YTaSb (#129) (using the YHfSb cell parameters) was studied in PBEsol, where its mean density of states in a window of roughly ±0.2 eV centred on EF equals 0.649 states/eV per atom, its Drude ħω_p (rms average over x, y and z) equals 3.407 eV, its Drude ħω_p (ab-plane component) equals 3.745 eV, its intraband plasma frequency ωp (E ∥ c) equals 2.606 eV, its ρ × λ (directional average) equals 19.51 10⁻¹⁶ Ω m² and its ab-plane ρ × λ equals 16.22 10⁻¹⁶ Ω m².
CoB (Pnma) (+1.6% biaxial strain in the (001) plane, other dimensions held) was studied in r2SCAN+rVV10, where its calculated bandgap equals 0.00 eV. When unstrained CoB (Pnma) is measured, the band gap is 0 eV (a metal, no gap).
Within WC, VIr5 (#123) (remark: doubtful: it includes the strain energy of another functional's geometry) is found to have a ΔHf of -0.18 eV atom⁻¹.
Within PET-OMAD-S (machine-learned potential), Sn2Zn2Se3Te (#8) is found to have a ΔHf of -0.40 eV atom⁻¹.